With HSE, we obtain for an N atom (bonded to 3 Si at 1.71 to 1.75 Å; 2.8 Å from the defect's centre; 6.4 Å into the amorphous Si3N4 from the other interface) at an N vacancy (charge +1; 6.2 Å into the amorphous Si3N4 from the interface) in a stack of SiO2 on Si3N4 (remark: one small model of the interface) an IAO partial charge on N in the ground state of -1.10 e.
With r²SCAN, we obtain for the (21$\bar{3}$1) TB in h.c.p. Ti (remark: r2SCAN puts another bulk phase lower; may depend on the cell's size; the boundary is a wide layer) a radius of the largest interstitial hole, to the nearest nucleus of 2.06 Å.
Calculations on the vacancy-Be pair ($\mathrm{V_{N}}$–$\mathrm{Be_{Al}}$) in AlN (charge +1, spin 1/2, about Cs symmetry, nucleus: N with 4 Al at 1.83 to 1.93 Å, 3.13 Å from the atom with the most spin, mean of 2 alike) with HSE yield an isotropic part of the nitrogen-14 hyperfine tensor of 5.08 MHz, a ¹⁴N dipolar HFCC A$_{dip}$ (A∥ = A$_{iso}$ + 2A_dip) of 1.37 MHz, a quadrupolar coupling constant C$_Q$ for nitrogen-14 of 0.40 MHz, an asymmetry parameter η of 0.54, a spin-up minus spin-down electron count in the atom's Voronoi cell of 0.026 electrons and a site-projected net spin of s character (PAW sphere) of 0.002 electrons.
Calculations on the gas-phase oxidative addition IrCp + CH4 → IrH(CH3)Cp with CCSD(T)//ωB97X-D3(BJ) (remark: the same calculation in ωB97M-V missed its lab check on activation energies; DFT didn't confirm the whole path; strong spin-orbit coupling is left out; its basis overbinds saddles with such heavy atoms, so the barrier is probably too low) yield an enthalpy of the transition state at 298 K relative to the separated reactants for step 2 of 2 on the triplet pathway of -75.8 kJ mol⁻¹.